Calculated properties

Cu-Sn compound CuSn4 (space group Ccce), ε_[010] = -2%, uniaxial; r2SCAN; lowest optical phonon at the zone centre (negative if imaginary) 34.87 cm⁻¹
Au2AgNiIn2 (space group C2), +3% biaxial strain in the (010) plane; PBEsol; lowest optical phonon at the zone centre (negative if imaginary) 35.65 cm⁻¹